Simulation summary

crystal; space group; method; states at the Fermi level per eV per atom of its element (Ti 3d); states at the Fermi level per eV per atom of its element (S 3p)
dititanium trisulfide (Ti2S3); #11; r2SCAN meta-GGA; 0.60; 0.048